When AlGaNAs [Pmm2] is calculated with PBEsol, the alloy formation enthalpy from the P4̄m2 parent compounds Ga₂NAs and Al₂NAs is -3.188 meV per atom.